Simulation summary

With GGA-PBE, we obtain for CaMgNi4O8 (I-4) (remark: doubtful: the gap is so narrow that the bands may be inverted) a direction-averaged hole mass m<sub>h</sub> (harmonic mean) of 2.109 mₑ.
With GGA-PBEsol, we obtain for Pb3Cd2S3Te2 (R3m) a direction-averaged hole mass m<sub>h</sub> (harmonic mean) of 0.481 mₑ.
Calculations on ordered SnSe<sub>0.625</sub>S<sub>0.375</sub> (Cm) with r2SCAN meta-GGA yield a direction-averaged hole mass m<sub>h</sub> (harmonic mean) of 0.257 mₑ.
Calculations on ordered LiBr<sub>0.5</sub>Cl<sub>0.5</sub> (P4/mmm) with DFT-LDA yield a direction-averaged hole mass m<sub>h</sub> (harmonic mean) of 1.009 mₑ, a G<sub>H</sub> of 23.89 GPa, an E<sub>Hill</sub> of 58.83 GPa, a LiCl–LiBr mixing energy (Fm-3m endmembers as reference) of 16.60 meV/atom, a ν (Hill average) of 0.231 and a polycrystalline longitudinal sound velocity of 4.679 km/s.
With DFT-LDA, we obtain for Li<sub>3</sub>Ga<sub>2</sub>AlO<sub>6</sub> (C2/m) (remark: doubtful) a direction-averaged hole mass m<sub>h</sub> (harmonic mean) of 1.148 mₑ.
With GLLB-SC, we obtain for a freestanding sheet of BAs (P3m1) (2 monolayers) (remark: doubtful) a direction-averaged hole mass m<sub>h</sub> (harmonic mean) of 0.337 mₑ.
With GGA-PBEsol, we obtain for InAlO<sub>3</sub> (R3) (remark: doubtful) a direction-averaged hole mass m<sub>h</sub> (harmonic mean) of 2.695 mₑ.
Calculations on ZrPI (P3m1) with AM05 yield a direction-averaged hole mass m<sub>h</sub> (harmonic mean) of 0.956 mₑ.
With GGA-PBEsol, we obtain for Ga<sub>2</sub>ScInO<sub>6</sub> (R3) (remark: doubtful) a direction-averaged hole mass m<sub>h</sub> (harmonic mean) of 1.895 mₑ.
With GGA-PBEsol, we obtain for MgCdZn2O4 (Pm) a direction-averaged hole mass m<sub>h</sub> (harmonic mean) of 0.509 mₑ.
With r²SCAN+D3(BJ), we obtain for K2SeBr3Cl3 (R-3m) (remark: doubtful) a direction-averaged hole mass m<sub>h</sub> (harmonic mean) of 1.426 mₑ.
With DFT-LDA, we obtain for Be<sub>2</sub>LaYO<sub>5</sub> (Cc) a direction-averaged hole mass m<sub>h</sub> (harmonic mean) of 1.520 mₑ.
Calculations on ordered Si<sub>1.5</sub>Ge<sub>1.5</sub>N<sub>4</sub> (C2) with PBE+D2 (remark: doubtful) yield a direction-averaged hole mass m<sub>h</sub> (harmonic mean) of 1.396 mₑ.
Calculations on a freestanding sheet of Janus SnSSe (2 monolayers) with PBE+D3 yield a direction-averaged hole mass m<sub>h</sub> (harmonic mean) of 0.399 mₑ.
With PBE+D3(BJ), we obtain for a freestanding sheet of MoSSe (Imm2) (2 monolayers) a direction-averaged hole mass m<sub>h</sub> (harmonic mean) of 1.206 mₑ.
Calculations on Ba<sub>2</sub>H<sub>3</sub>NSe<sub>6</sub> (P-62m) with GGA-PBE (remark: doubtful: the gap is so narrow that the bands may be inverted) yield a direction-averaged hole mass m<sub>h</sub> (harmonic mean) of 1.060 mₑ.